First-principles data

Formula	Space group	Case	Theory	Result	expt.
NiWS$_4$	P2/c	-	HSE06	theoretical band gap 0.00 eV	-
Ba$_6$SSe$_3$Te$_2$	C2/m	-1.6% (100) biaxial strain	PET-OMat-S+D3(BJ) (machine-learned potential)	energy relative to the unstrained cell 6.119 meV/atom; mean in-plane stress, positive in tension -1.704 GPa	-
La4AgAuGa4	Cm	-	PET-OMAD-S (machine-learned potential)	volume 23.9 Å³ per atom	-
USb	Pm-3m	-	HSE06	density of states within about 0.2 eV of the Fermi level 0.602 states/eV per atom; spin polarisation near the Fermi level 70.57 %; largest spin moment on one atom 2.690 μB	USb (rock-salt, Fm-3m): ordered moment = 2.82 μB (for U, neutron scattering)
RbLiPtF6	P312	-	PBEsol	formation energy -2.15 eV per atom	-
C$_{42}$H$_{24}$N$_{16}$S$_2$	P$\bar{1}$	-	r²SCAN+D3(BJ)	bulk modulus 14 GPa	-
Sn$_2$CdBi$_2$	I4/mmm	-	PET-OMAD-S (machine-learned potential)	volume 29.3 Å³ per atom	-
MgBi2O6	P42/mnm	-	TM	theoretical band gap 0.00 eV	band gap = 1.61 eV (trirutile)